aqueous cleavage of the Si-O bond of SiF3-OAs(OH)2 (a cluster model of arsenic-doped oxide) by water, associative reaction in pure water with 3 more waters included explicitly by r²SCAN-D4/SMD//B3LYP-D4 (remark: this method missed its lab check) => ΔGPC relative to isolated reactants (T = 25 °C) -1.8 kJ mol⁻¹
aqueous cleavage of the Ge-O bond of Ge(OH)3-OSi(OH)3 (a cluster model of SiGe's oxide) by H2O2 (keeping its O-O bond), 3 extra explicit H2O, [etchant] = 1 M, associative pathway by ωB97M-V/C-PCM//B3LYP-D4 (remark: this method missed its lab check) => ΔGPC relative to isolated reactants (T = 25 °C) 39.4 kJ mol⁻¹
the aqueous cleavage of the Si-O bond of Si(OH)2F-OSiH3 (a cluster model of SiO2) by NH2OH (by its O), 3 further explicit waters, etchant at 1 mol/L, associative path by PBE0-D3(BJ)/SMD//B3LYP-D4 (remark: this method missed its lab check) => ΔGPC relative to isolated reactants (T = 25 °C) 22.8 kJ mol⁻¹
breaking of the Ti-O bond in a cluster model of TiO2, Ti(OH)2F-OTi(OH)3, on reaction with HF2⁻ in the aqueous phase, explicit solvation by 3 further H2O, 1 mol dm⁻³ etchant, mechanism in which the metal first coordinates the new ligand by ωB97M-V/SMD//B3LYP-D4 (remark: this method missed its lab check; includes the metal's uptake of water; the metal may hold too few waters; forms with a further bridge, which can be much lower, were left out) => ΔGPC relative to isolated reactants (T = 25 °C) -46.4 kJ mol⁻¹
HF/H3O⁺ pathway for Si–N cleavage of the SiO_xN_y model cluster Si(NHSiH3)(OSiH3)(OH)-NHSiH3 in water, 3 extra explicit H2O, [preassociated etchant] = 1 M, associative mechanism by LC-ωPBE-D3(BJ)/SMD//B3LYP-D4 (remark: this method missed its lab check) => ΔGPC relative to isolated reactants (T = 25 °C) -64.8 kJ mol⁻¹
aqueous cleavage of the B-N bond of B(OH)2-NHB(NH2)2 (a cluster model of boron nitride) by H3PO4, 3 extra explicit H2O, [etchant] = 1 M, associative pathway by PBE0-D3(BJ)/SMD//B3LYP-D4 (remark: this method missed its lab check) => ΔGPC relative to isolated reactants (T = 25 °C) -31.5 kJ mol⁻¹
bond-cleaving attack of water, assisted by H3PO4, on the Si–O bond of the SiON cluster model Si(NH2)(OH)2-OSiH3 in the aqueous phase, 3 extra explicit H2O, [etchant] = 1 M, associative pathway by ωB97M-V/SMD//B3LYP-D4 (remark: this method missed its lab check) => ΔGPC relative to isolated reactants (T = 25 °C) 23.4 kJ mol⁻¹
Si-Si bond scission (Si cluster model: Si(OH)3-SiH3, etchant: aqueous HO2⁻, O-O bond unbroken), 3 extra explicit H2O, [etchant] = 1 M, associative pathway by PBE0-D3(BJ)/SMD//B3LYP-D4 (remark: this method missed its lab check) => ΔGPC relative to isolated reactants (T = 25 °C) -78.4 kJ mol⁻¹
breaking of the Si-N bond of the SiN_x model cluster Si(NH2)3-NHSiH3 by the H3PO4/H3O⁺ pair in water, 3 extra explicit H2O, [preassociated etchant] = 1 M, associative mechanism by ωB97M-V/C-PCM//B3LYP-D4 (remark: this method missed its lab check) => ΔGPC relative to isolated reactants (T = 25 °C) -125.1 kJ mol⁻¹
aqueous Ge(SiH3)(OH)2-SiH3 + F⁻ reaction (Ge–Si cleavage, SiGe cluster model), 2 extra explicit H2O, [etchant] = 1 M, associative pathway by r²SCAN-D4/SMD//B3LYP-D4 (remark: this method missed its lab check) => ΔGPC relative to isolated reactants (T = 25 °C) -15.3 kJ mol⁻¹
the aqueous cleavage of the Si-O bond of Si(OH)F2-OH by H3PO4, 3 further explicit waters, etchant at 1 mol/L, associative path by LC-ωPBE-D3(BJ)/SMD//B3LYP-D4 (remark: this method missed its lab check) => ΔGPC relative to isolated reactants (T = 25 °C) 17.5 kJ mol⁻¹
nucleophilic cleavage by F⁻ of the Si–N bond in the Si(NH2)3-NHSiH3 cluster model of Si3N4 in aqueous media, 3 extra explicit H2O, [etchant] = 1 M, associative pathway by ωB97M-V/C-PCM//B3LYP-D4 (remark: this method missed its lab check) => ΔGPC relative to isolated reactants (T = 25 °C) 9.5 kJ mol⁻¹
breaking of the Al-O bond by HCl(aq) in aluminum silicate modeled as the cluster Al(OH)2(H2O)-OSi(OH)3, via initial addition of the incoming ligand to the metal, 1 M etchant as a preformed complex, 3 added explicit waters by ωB97M-V/SMD//B3LYP-D4 (remark: this method missed its lab check; includes the metal's uptake of water; the metal may hold too few waters; forms with a further bridge, which can be much lower, were left out) => ΔGPC relative to isolated reactants (T = 25 °C) -8.8 kJ mol⁻¹
reaction of HCl with GeCl3–OGeH3 (model compound for GeO2) that cleaves the Ge–O linkage in aqueous solution, 3 extra explicit H2O, [preassociated etchant] = 1 M, associative mechanism by LC-ωPBE-D3(BJ)/SMD//B3LYP-D4 (remark: this method missed its lab check) => ΔGPC relative to isolated reactants (T = 25 °C) 34.6 kJ mol⁻¹
the aqueous cleavage of the Si-O bond of Si(OPO(OH)2)(OSiH3)2-OSiH3 (a cluster model of SiO2) by HF2⁻, 3 further explicit waters, etchant at 1 mol/L, associative path by LC-ωPBE-D3(BJ)/SMD//B3LYP-D4 (remark: this method missed its lab check) => ΔGPC relative to isolated reactants (T = 25 °C) -8.2 kJ mol⁻¹
the aqueous cleavage of the Ge-O bond of Ge(OH)3-OSiH3 (a cluster model of SiGe's oxide) by HCl, 3 further explicit waters, etchant at 1 mol/L, its parts already together, associative path by r²SCAN-D4/SMD//B3LYP-D4 (remark: this method missed its lab check) => ΔGPC relative to isolated reactants (T = 25 °C) 16.4 kJ mol⁻¹